DFT results

Crystal; Case; Functional; Remark; Length of the shortest adsorbate-to-surface O-Ru bond [angstrom]
atomic oxygen on Ru(0001) precovered with a monolayer of H at fcc hollow sites; 0.99/nm² coverage; RPBE; "at best metastable, as a reacted form is lower in r2SCAN+rVV10; a bond of the surface opens"; 2.00